Calculated properties

amorphous In-Ga oxide (In:Ga = 1:5), O atom (bonded to 3 Ga at 1.84 to 1.89 Å) (the lower in coupling of 2 such), defect-free, quenched sample 8 | r2SCAN (remark: such values missed their lab check; a learned potential made the glass) | NQCC C_Q for ¹⁷O 4.54 MHz | η (EFG) 0.12
amorphous In-Ga-Zn-O (In:Ga:Zn = 2:3:1), O atom (bonded to 1 In, 1 Ga and 2 Zn; 3.04 Å from the defect) at an O vacancy holding one H (charge -1; as H on metal; the missing O was bonded to 1 In, 1 Ga and 1 Zn; nearest metals In at 1.8 Å, Zn at 2.1 Å, Ga at 2.3 Å, In at 3.2 Å and In at 3.3 Å) | LAK on r²SCAN geometries (remark: such values missed their lab check; a learned potential made the glass; it may ionize in a larger cell; metals trap two of the electrons, and in HSE06 such forms are almost never as stable as charge +1; includes a lasting rearrangement of the glass) | NQCC C_Q for ¹⁷O -2.43 MHz
amorphous In-Ga-Zn oxide (In:Ga:Zn = 3:1:1), O atom (bonded to 3 In and 1 Zn; 3.25 Å from the defect) at an O vacancy with one H 3.9 Å away (charge -1; as H on metal; the missing O was bonded to 2 In and 1 Zn; the metals nearest to the vacant site are Ga at 1.1 Å, Zn at 1.8 Å, Zn at 2.0 Å, In at 3.3 Å and Zn at 3.4 Å) | r2SCAN (remark: such values missed their lab check; a learned potential made the glass; it may ionize in a larger cell; metals trap two of the electrons, and in HSE06 such forms are almost never as stable as charge +1; the sign means little, as η is near 1) | NQCC C_Q for ¹⁷O 1.18 MHz | η (EFG) 0.91
In-Zn-O in the amorphous phase (In:Zn at. ratio 1:3), O atom (bonded to 1 In and 3 Zn at 1.89 to 2.11 Å), defect-free, quenched sample 6 | HSE06 on r²SCAN geometries (remark: such values missed their lab check; a learned potential made the glass; the sign means little, as η is near 1) | NQCC C_Q for ¹⁷O 2.29 MHz
amorphous form of InGaZnO4, O atom (bonded to 1 In, 1 Ga and 2 Zn; to 1 In, 1 Ga and 1 Zn without the defect; 3.97 Å from the defect) at an O vacancy holding two H (charge 0; as one H on metal and a hydroxyl; the missing O was bonded to 3 In; nearest metals In at 2.0 Å, In at 2.2 Å, In at 2.3 Å, Zn at 3.0 Å and In at 3.2 Å) | r2SCAN (remark: such values missed their lab check; a learned potential made the glass; includes a lasting rearrangement of the glass) | NQCC C_Q for ¹⁷O 3.95 MHz | η (EFG) 0.69
Ga-Zn-O in the amorphous phase (Ga:Zn at. ratio 1:2), O atom (bonded to 1 Ga and 3 Zn; to 1 Ga and 2 Zn without the defect; 2.79 Å from the defect) at interstitial H (charge -1; as a hydroxyl; nearest metals Zn at 2.2 Å, Zn at 2.4 Å, Zn at 2.5 Å, Zn at 2.6 Å and Zn at 2.7 Å) | r2SCAN (remark: such values missed their lab check; a learned potential made the glass; metals trap two of the electrons, and in HSE06 such forms are almost never as stable as charge +1; includes a lasting rearrangement of the glass) | NQCC C_Q for ¹⁷O -3.29 MHz | η (EFG) 0.51
amorphous In-Ga-Zn-O (In:Ga:Zn = 1:4:1), O atom (bonded to 1 In, 2 Ga and 1 Zn; 3.48 Å from the defect) at interstitial H (charge -1; as a hydroxyl; nearest metals Ga at 2.5 Å, Zn at 2.7 Å, In at 2.7 Å, Ga at 3.0 Å and In at 3.0 Å) | r2SCAN (remark: such values missed their lab check; a learned potential made the glass; it may ionize in a larger cell; metals trap two of the electrons, and in HSE06 such forms are almost never as stable as charge +1; includes a lasting rearrangement of the glass) | NQCC C_Q for ¹⁷O 3.25 MHz | η (EFG) 0.40
In-Zn-O in the amorphous phase (In:Zn at. ratio 1:2), O atom (bonded to 1 In and 3 Zn; 3.93 Å from the defect) at an O vacancy holding two H (charge +2; as one H on metal and a hydroxyl; the missing O was bonded to 1 In and 3 Zn; nearest metals Zn at 1.9 Å, Zn at 2.0 Å, In at 2.2 Å, Zn at 2.2 Å and Zn at 2.8 Å) | HSE06 on r²SCAN geometries (remark: such values missed their lab check; a learned potential made the glass) | NQCC C_Q for ¹⁷O 2.44 MHz
amorphous In-Ga-Zn-O (In:Ga:Zn = 3:2:1), O atom (bonded to 2 In and 1 Ga; 3.30 Å from the defect) at an O vacancy holding one H (charge -1; as H on metal; the missing O was bonded to 2 In and 1 Ga; nearest metals Ga at 1.9 Å, In at 2.3 Å, In at 2.3 Å, In at 3.3 Å and In at 3.5 Å) | r2SCAN (remark: such values missed their lab check; a learned potential made the glass; it may ionize in a larger cell; metals trap two of the electrons, and in HSE06 such forms are almost never as stable as charge +1) | NQCC C_Q for ¹⁷O -3.87 MHz | η (EFG) 0.82
Ga-Zn-O in the amorphous phase (Ga:Zn at. ratio 2:1), O atom (bonded to 2 Ga and 1 Zn; 2.68 Å from the defect) at an O vacancy holding one H (charge -1; as H on metal; the missing O was bonded to 2 Ga and 1 Zn; nearest metals Ga at 1.6 Å, Zn at 1.8 Å, Ga at 3.1 Å, Zn at 3.4 Å and Ga at 3.5 Å) | HSE06 on r²SCAN geometries (remark: such values missed their lab check; a learned potential made the glass; metals trap two of the electrons) | NQCC C_Q for ¹⁷O 4.06 MHz
amorphous In-Ga-Zn-O (In:Ga:Zn = 2:1:2), O atom (bonded to 2 In, 1 Ga and 1 Zn; 2.91 Å from the defect) at interstitial H (charge +1; as a hydroxyl; nearest metals Zn at 2.5 Å, In at 2.6 Å, In at 2.7 Å, Zn at 2.9 Å and In at 3.1 Å) | r2SCAN (remark: such values missed their lab check; a learned potential made the glass) | NQCC C_Q for ¹⁷O -2.78 MHz | η (EFG) 0.88
Ga-Zn-O in the amorphous phase (Ga:Zn at. ratio 1:5), O atom (bonded to 4 Zn; 3.78 Å from the defect) at interstitial H (charge +1; as a hydroxyl; nearest metals Zn at 2.3 Å, Zn at 2.4 Å, Zn at 2.4 Å, Ga at 2.6 Å and Zn at 3.1 Å) | LAK on r²SCAN geometries (remark: such values missed their lab check; a learned potential made the glass; includes a lasting rearrangement of the glass) | NQCC C_Q for ¹⁷O -1.44 MHz